transition-state theory on r²SCAN+rVV10 predicts that the reaction [CHO2]* + MoCl5 → Cl* + [CHO2]MoCl4* at a full inhibitor layer of HCOOH (bound by HCOOH → CHO2* + ½ H2; 5.6 per nm²) on clean TiN (100) facet (1.78 nm² surface unit cell, gas-phase pressure of 10 Pa) (remark: not checked against measurements; each molecule is taken to wait as the bound ion; from a constrained structure, not a true saddle; its electronic state is in doubt; with estimated vibrations) has a log10 of the reverse rate constant in s⁻¹ (400 °C) of 5.2.
transition-state theory on rev-vdW-DF2//r²SCAN+rVV10 gives the reaction HfCp(NMe2)3 → C11H22HfN3* + H* (by C-H scission; HfCp(NMe2)3 = (cyclopentadienyl)tris(dimethylamido)hafnium) at a full inhibitor layer of butanal (bound by butanal → C4H7O* + ½ H2; 4.0 per nm²) on bare (110) face of tungsten (1.48 nm² surface unit cell, gas-phase pressure of 10 Pa) (remark: not checked against measurements; a product has no bond to the surface, and might desorb; with estimated vibrations) a log10 of the reverse rate constant in s⁻¹ (250 °C) of -1.3.
transition-state theory on r²SCAN+rVV10 gives the reaction Si(nPr)Cl3 → SiC3H7Cl* + Cl* + Cl* (in which further bonds part too; Si(nPr)Cl3 = trichloro(propyl)silane) on bare (0001) face of ruthenium (1.01 nm² surface unit cell, gas-phase pressure of 10 Pa) (remark: this method missed its lab check on sticking probabilities; other bonds change too) a log10 of the reverse rate constant in s⁻¹ (250 °C) of -19.4.